Computed values

LDA run on Mg3Zn5O8 (Pm), -2% uniaxial strain along [001] finished: hole conductivity effective mass (directional harmonic mean) = 0.731 m_0, strain-induced change in total energy = 1.717 meV/atom, uniaxial stress (+ tensile, − compressive) = -2.252 GPa
PBE run on Pb2HfGeN4 (Cm), +3% uniaxial deformation along [100] finished: hole conductivity effective mass (directional harmonic mean) = 0.870 m_0, strain-induced change in total energy = 5.770 meV/atom, uniaxial stress (+ tensile, − compressive) = 3.738 GPa
GLLB-SC run on Ba3ZrTi2O9 (Pmm2) (remark: doubtful) finished: hole conductivity effective mass (directional harmonic mean) = 1.548 m_0
PBEsol run on Sc2O3 (R3m), +2.4% uniaxial strain along [11-20], other dimensions held finished: hole conductivity effective mass (directional harmonic mean) = 0.969 m_0, strain-induced change in total energy = 5.239 meV/atom, uniaxial stress (+ tensile, − compressive) = 5.911 GPa
PBE run on CaZnAsI (Pmm2) (remark: doubtful) finished: hole conductivity effective mass (directional harmonic mean) = 1.779 m_0
PBEsol run on low cristobalite (silica), under 6 GPa pressure finished: hole conductivity effective mass (directional harmonic mean) = 1.808 m_0
PBE run on tin dioxide (SnO2) (P63/mmc) (remark: doubtful) finished: hole conductivity effective mass (directional harmonic mean) = 3.490 m_0
PBE+D3(BJ) run on Li5AsO (F-43m) finished: hole conductivity effective mass (directional harmonic mean) = 0.201 m_0
PBEsol run on BIn2N3 (P3m1) finished: hole conductivity effective mass (directional harmonic mean) = 0.150 m_0
PBEsol run on Zr4CoIr3Sb4 (P-43m) (remark: doubtful) finished: hole conductivity effective mass (directional harmonic mean) = 1.220 m_0
r2SCAN run on Ga3TeSeS, sheet, both in-plane lattice constants changed by +1.5% finished: hole conductivity effective mass (directional harmonic mean) = 2.358 m_0, strain-induced change in total energy = 3.836 meV/atom, mean in-plane stress (σxx + σyy)/2 (negative in compression) = 1.368 N/m
PBEsol run on YSc4GaN6 (Cm), +0.5% isotropic strain within the (100) plane finished: hole conductivity effective mass (directional harmonic mean) = 0.379 m_0, strain-induced change in total energy = 0.702 meV/atom, half-trace of the in-plane stress tensor (compression negative) = 2.137 GPa
PBEsol+D3 run on In2GaP3 (Imm2) finished: hole conductivity effective mass (directional harmonic mean) = 0.156 m_0
PBEsol run on SbNbC2, sheet, -1.2% in-plane uniaxial strain perpendicular to the shortest lattice vector finished: hole conductivity effective mass (directional harmonic mean) = 0.635 m_0, strain-induced change in total energy = 1.510 meV/atom, in-plane uniaxial stress (+ tensile, − compressive) = -1.572 N/m
PBEsol run on SnGePbSiO8 (Imm2) finished: hole conductivity effective mass (directional harmonic mean) = 1.444 m_0, Hill-averaged shear modulus GH = 91.98 GPa, Young's modulus E in the Hill approximation = 240.2 GPa, VRH Poisson's ratio = 0.306, longitudinal sound speed in the polycrystalline material = 6.797 km s⁻¹
PBEsol run on CdMnSeTe (Cm) (remark: doubtful: the gap is so narrow that the bands may be inverted) finished: hole conductivity effective mass (directional harmonic mean) = 0.114 m_0
PBEsol run on Mg2Cd3S4Se (R3m) finished: hole conductivity effective mass (directional harmonic mean) = 0.451 m_0
GLLB-SC run on SnGeSSe (Pm), +3% isotropic strain within the (001) plane finished: hole conductivity effective mass (directional harmonic mean) = 0.524 m_0
r2SCAN run on Ge2STe (Cm), -1% isotropic strain within the (001) plane finished: hole conductivity effective mass (directional harmonic mean) = 0.344 m_0, strain-induced change in total energy = 0.965 meV/atom, half-trace of the in-plane stress tensor (compression negative) = -0.572 GPa
LDA run on TaVO5 (Pm) finished: hole conductivity effective mass (directional harmonic mean) = 1.784 m_0
PBEsol run on zinc metasilicate (ZnSiO3) (R32), +4.5% uniaxial deformation along [11-20] finished: hole conductivity effective mass (directional harmonic mean) = 1.226 m_0, strain-induced change in total energy = 10.63 meV/atom, uniaxial stress (+ tensile, − compressive) = 8.682 GPa
PBEsol run on Sc4AlGaN6 (C2/m), +1.6% isotropic strain within the (001) plane finished: hole conductivity effective mass (directional harmonic mean) = 0.433 m_0, strain-induced change in total energy = 8.168 meV/atom, half-trace of the in-plane stress tensor (compression negative) = 7.611 GPa
BLYP run on Na4Br3Cl (Pm-3m), under 1 GPa pressure finished: hole conductivity effective mass (directional harmonic mean) = 1.121 m_0
PBE run on cadmium metastannate (CdSnO3) (C2/m) (remark: doubtful) finished: hole conductivity effective mass (directional harmonic mean) = 2.048 m_0